dried a-SiO<sub>2</sub> with strained, exposed Si atoms and 1.4 free OH groups per nm², surface Si atom (bonded to 3 O, and to C of the adsorbate; 1.3 Å below the adsorbate-free surface's top heavy atom) beside reacted CO (inserted into a surface Si-O bond), areal coverage of 0.69 per square nanometer by r²SCAN ΔSCF on r²SCAN+rVV10 geometries (remark: its lab check passed, but had no case like this; one small patch, and a learned potential made the glass; the surface is metastable, as it has a lower form; other products may be lower) → Si 2p3/2 binding energy (referenced to the vacuum level of the adsorbate-free surface, calibrated to one measured line) 108.82 eV, ΔE<sub>B</sub>(Si 2p3/2) relative to the substrate line 0.01 eV, Si 2p3/2 initial-state shift vs. the substrate line 0.20 eV, ΔBE_final(Si 2p3/2) vs. substrate peak -0.19 eV
H-terminated Si(100)-(2×1) (one H per dimer atom), surface Si atom (bonded to H and 2 Si, and to Ga of the adsorbate; 0.2 Å above the adsorbate-free surface's top heavy atom) beside reacted GaMe3 (split into C2H6Ga (on Si) and CH3 (on Si)), areal coverage of 0.85 per square nanometer by PBEsol ΔSCF on r²SCAN+rVV10 geometries (remark: its lab check passed, but had no case like this; other products may be lower) → Si 2p3/2 binding energy (referenced to the vacuum level of the adsorbate-free surface, calibrated to one measured line) 103.96 eV, ΔE<sub>B</sub>(Si 2p3/2) relative to the substrate line -0.03 eV
clean NiSi(010) surface (indexed in Pnma with b as the shortest axis), Si atom (in SiH2; bonded to 2 H, and to 2 Si of the surface) of reacted SiH2I2 (split into SiH2 (on Ni and Si), I (on Ni) and I (on Si)), areal coverage of 0.89 per square nanometer by PBEsol ΔSCF on r²SCAN+rVV10 geometries (remark: its lab check passed, but had no case like this; the thin slab distorts; the surface is metastable, as it has a lower form; other products may be lower) → silicon 2p3/2 electron binding energy below the Fermi level after calibration against a single experimental peak 99.69 eV, ΔE<sub>B</sub>(Si 2p3/2) relative to the substrate line -0.08 eV
bare CoSi2(111), ending in a Si-Co-Si trilayer, surface Si atom (bonded to 2 Co, and to N of the adsorbate; 0.1 Å above the adsorbate-free surface's top heavy atom; one of 2 alike) beside adsorbed atomic N, coverage 0.91 per nm² by r²SCAN ΔSCF on r²SCAN+rVV10 geometries (remark: its lab check passed, but had no case like this; a bond of the surface opens) → silicon 2p3/2 electron binding energy below the Fermi level after calibration against a single experimental peak 99.35 eV, ΔE<sub>B</sub>(Si 2p3/2) relative to the substrate line -0.04 eV, Si 2p3/2 initial-state shift vs. the substrate line 0.12 eV, ΔBE_final(Si 2p3/2) vs. substrate peak -0.16 eV